formula  space group  theory  compression modulus [GPa]
GaTiCl$_{6}$  R$\bar{3}$, no. 148  hybrid DFT (HSE06)  26
MoMgF$_{6}$  Fm$\bar{3}$m, no. 225  MACE-MPA-0 (machine-learned potential)  68